DFT results

1. TaCu3 (Pm-3m), on the lattice of TaCo3: EAM (force field) (remark: without LO-TO splitting) highest Γ-point phonon frequency 280 1/cm
2. ordered Mg0.5Cd0.5O (R3m): PBEsol (remark: doubtful) ε_∞ (isotropic average) 4.916, long-wavelength index of refraction (isotropic average) 2.217
3. TiWCr2 (Fm-3m): r2SCAN C44 42.80 GPa, Poisson's ratio from the Hill-averaged bulk and shear moduli 0.380, polycrystalline longitudinal sound velocity 5.603 km s⁻¹, speed of sound (shear waves, polycrystal) 2.469 km s⁻¹, elastic Debye temperature θ_D 348.0 K
4. ordered Cd0.75Zn0.25O (P-43m), -1% biaxial strain in the (110) plane: HISS volume per atom 14.7 Å³ per atom
5. Sc3Pd2Al3Si (P-62m): PET-OMAD-S (machine-learned potential) ΔH_f -0.76 eV atom⁻¹
6. HfNb3V2N6 (P3m1): PBEsol C33 656.5 GPa, C44 165.4 GPa, Poisson's ratio from the Hill-averaged bulk and shear moduli 0.256, polycrystalline longitudinal sound velocity 8.015 km s⁻¹, speed of sound (shear waves, polycrystal) 4.590 km s⁻¹, elastic Debye temperature θ_D 706.4 K
7. Sr2SiO4 (I4/mmm): HSE06 lowest Γ-point phonon frequency excluding acoustic modes (imaginary reported as negative) 146.5 1/cm
8. Ta3MoAs4 (C2): LDA (remark: doubtful: it includes the strain energy of another functional's geometry) ΔH_f -0.51 eV atom⁻¹